First-principles data

When SiH3 on Co(0001) is calculated with rev-vdW-DF2, the shortest Si–Co bond length between adsorbate and surface is 2.23 Å, the shortest H–Co bond length between adsorbate and surface is 1.58 Å and the r_max(Si–H), adsorbate-internal bonds is 1.76 Å.
We ran rev-vdW-DF2 on SiCl2SiCl3 adsorbed on Si-terminated CoSi2(111) precovered with 2.7 Co per nm² (periodic surface cell of 1.12 square nanometres) (remark: an adsorbate has partly split) and found that its shortest Si–Co bond length between adsorbate and surface is 2.19 Å, its minimum Si-Si bond length between adsorbate and surface is 2.39 Å, its shortest Cl–Co bond length between adsorbate and surface is 2.28 Å, its r_max(Cl–Si), adsorbate-internal bonds is 2.23 Å and its intra-adsorbate Si–Si bond length is 2.88 Å.
When cyclo[CH(SiH)CHCHCHCH] adsorbed on Co/Si-terminated CoSi(100) is calculated with rev-vdW-DF2, the shortest Si–Co bond length between adsorbate and surface is 2.29 Å, the minimum Si-Si bond length between adsorbate and surface is 2.44 Å, the shortest H–Co bond length between adsorbate and surface is 1.65 Å, the shortest C–Co bond length between adsorbate and surface is 2.02 Å, the shortest C–Si bond length between adsorbate and surface is 1.96 Å and the Si–H bond length in the adsorbate is 1.71 Å.